Hf3ZrCo4Ni4Zn4 in P-43m; DFT (LDA) (remark: doubtful: it includes the strain energy of another functional's geometry); formation energy referenced to the F4̄3m phases of ZrCoNiZn and HfCoNiZn 0.312 meV atom⁻¹